Calculations on NiAg4Cu3 (No. 12) with SevenNet-0 (machine-learned potential) yield a formation energy per atom of 0.16 eV/atom.
Calculations on HgGaAlSe3Te (No. 1) with N12 yield a V/N of 27.5 A^3/atom.